Calculated properties

Calculations on an In atom (bonded to 6 O at 2.07 to 2.53 Å) in a-InGaZnO (In:Ga:Zn = 10:1:1) (defect-free quenched configuration #7) with r²SCAN with semicore states (remark: such values missed their lab check, which had only other elements; a learned potential made the glass; the sign means little, as η is near 1) yield a quadrupole coupling constant C_Q of ¹¹⁵In of -309 MHz.